First-principles data

RPBE + harmonic transition-state theory on rescaled r²SCAN geometries and vibrations gives H hopping between interstitial positions in NW (#221) (tunneling neglected) (remark: not checked against measurements) a log10 of the diffusion coefficient in m²/s at 100 °C of -28.1, a log10 of the diffusion coefficient in m²/s at 400 °C of -17.9, a log10 of the diffusion coefficient in m²/s at 800 °C of -13.2, an Arrhenius activation energy Ea of diffusion at 400 °C of 1.69 eV and a log10 of the diffusion pre-exponential factor D0 (m²/s) at 400 °C of -5.3.
r²SCAN+rVV10 + harmonic transition-state theory on rescaled r²SCAN geometries and vibrations predicts that H hopping between interstitial positions in Si2Ti (#70) (no tunneling, with a the shortest axis and c the longest, in the slowest direction, along [100]) (remark: not checked against measurements) has a log10 of the diffusion coefficient in m²/s at 100 °C of -12.3, a log10 of the diffusion coefficient in m²/s at 400 °C of -9.8, a log10 of the diffusion coefficient in m²/s at 800 °C of -8.6, an Arrhenius activation energy Ea of diffusion at 400 °C of 0.42 eV and a log10 of the diffusion pre-exponential factor D0 (m²/s) at 400 °C of -6.6.
RPBE + harmonic transition-state theory on rescaled r²SCAN geometries and vibrations predicts that O hopping between interstitial positions in Al3Nb (#139) (easiest diffusion direction, lying in (001)) (remark: not checked against measurements) has a log10 of the diffusion coefficient in m²/s at 100 °C of -13.4, a log10 of the diffusion coefficient in m²/s at 400 °C of -10.3, a log10 of the diffusion coefficient in m²/s at 800 °C of -8.8, an Arrhenius activation energy Ea of diffusion at 400 °C of 0.52 eV and a log10 of the diffusion pre-exponential factor D0 (m²/s) at 400 °C of -6.4.
r²SCAN + harmonic transition-state theory predicts that Cl hopping between interstitial positions in W (#229) (remark: not checked against measurements; most of the impurity would be trapped at vacancies, so a measured diffusivity would be lower) has a log10 of the diffusion coefficient in m²/s at 100 °C of -9.5, a log10 of the diffusion coefficient in m²/s at 400 °C of -8.4, a log10 of the diffusion coefficient in m²/s at 800 °C of -7.9, an Arrhenius activation energy Ea of diffusion at 400 °C of 0.18 eV and a log10 of the diffusion pre-exponential factor D0 (m²/s) at 400 °C of -7.1.